[r²SCAN] Ru2CsAs2 in I4/mmm: mean absorption cross section per unit volume of a small sphere in water at wavelengths from 700 to 1350 nm = 6.3 μm² per μm³, mean absorption cross section per unit volume of a small sphere in water at wavelengths from 400 to 700 nm = 13.6 μm² per μm³
[r²SCAN+rVV10] PdMo3Nb4 in Im-3m: mean absorption cross section per unit volume of a small sphere in water at wavelengths from 700 to 1350 nm = 2.6 μm² per μm³, mean absorption cross section per unit volume of a small sphere in water at wavelengths from 400 to 700 nm = 10.1 μm² per μm³
[r²SCAN] Sc2GeSi2 in Pmmn: mean absorption cross section per unit volume of a small sphere in water at wavelengths from 700 to 1350 nm = 5.8 μm² per μm³, mean absorption cross section per unit volume of a small sphere in water at wavelengths from 400 to 700 nm = 14.5 μm² per μm³
[r²SCAN] YNiIn2 in Cmcm: mean absorption cross section per unit volume of a small sphere in water at wavelengths from 700 to 1350 nm = 5.3 μm² per μm³, mean absorption cross section per unit volume of a small sphere in water at wavelengths from 400 to 700 nm = 15.5 μm² per μm³